transition-state theory on r2SCAN+rVV10 gives the reaction Hf(NMe2)4 → C8H23HfN4* + H* (by C-H scission; Hf(NMe2)4 = tetrakis(dimethylamido)hafnium) at a full inhibitor layer of (tert-butyl)(dimethylamino)dimethylsilane (bound by SiMe2(tBu)(NMe2) → SiC8H20N* + ½ H2; 2.0 per nm²) on clean (110) surface of tungsten (in-plane cell area 1.48 nm², pressure of the gas 10 Pa) (remark: not checked against measurements; a product has no bond to the surface, and might desorb; the inhibitors move aside, over an unknown barrier; with estimated vibrations) a log10 of the rate constant of the reverse reaction in s⁻¹ at 250 °C of 7.2.